DFT results

r2SCAN+rVV10 predicts that an unsupported (001) nanosheet comprising 6 cationic layers of m-HfO$_2$ (P21/c) (lateral cell dimensions optimized, as-cut areas used, no adsorbates) (remark: not checked against measurements) has a lower principal in-plane strain from the bulk's lattice (positive if tensile) of -4.35 %, a higher principal in-plane strain from the bulk's lattice (positive if tensile) of 1.98 % and an energy gained by relaxing the in-plane lattice of 58.6 meV per cation.